First-principles data

Crystal & Symmetry & Functional & Result \\
\hline
SrMg5P4 & P-3m1 & DFT (r2SCAN) & formation energy -0.96 eV/atom \\
InGa₅PSb₅ & Pmm2 & PET-OMat-S (machine-learned potential) & bulk modulus 46 GPa \\